DFT results

Crystal, Symmetry, System, Theory, Result
Ga3IrCa, No. 107, -, r2SCAN meta-GGA, density of states within about 0.4 eV of the Fermi level 0.434 states/eV per atom
AlVO4 (aluminium vanadate), No. 63, "(110) surface, 4.5 Å film", r2SCAN meta-GGA, electron affinity 6.30 eV
Al5CuNi6, No. 71, -, TM, density of states within about 0.4 eV of the Fermi level 0.514 states/eV per atom
TiMoAl2, Imm2, "(100) surface, 12.2 Å film", HSEsol, density of states within about 0.2 eV of the Fermi level 0.444 states/eV per atom